Within HSE06, V₂IrRh₅ in Amm2 is found to have a V/N of 13.2 Å^3/atom.